Calculated properties

With r²SCAN+SOC, we obtain for a neutral niobium vacancy defect (VNb) in rhombohedral C2Nb3 (No. 167) (C-rich environment, 40 atoms per supercell) (remark: doubtful: it includes the strain energy of another functional's geometry) a formation enthalpy of 3.55 eV.
With optPBE-vdW, we obtain for Zr2Sn2SSe7 (P3m1) a VRH shear modulus G of 17.73 GPa, a Young's modulus (Voigt–Reuss–Hill average) of 43.87 GPa, an elastic constant C11 of 99.61 GPa and an elastic constant C12 of 23.83 GPa.
With GGA-PBEsol, we obtain for monoclinic C2NP3Zn2 (No. 9) a mean atomic volume of 19.9 Å³/atom.
With r²SCAN, we obtain for a neutral niobium vacancy defect (VNb) (next to 3 Nb, 1 Se and 5 Te) in orthorhombic GaNb4Se2Te6 (No. 44) (supercell size: 26 atoms) a DOS near EF (about ±0.4 eV) of 0.575 states/eV per atom.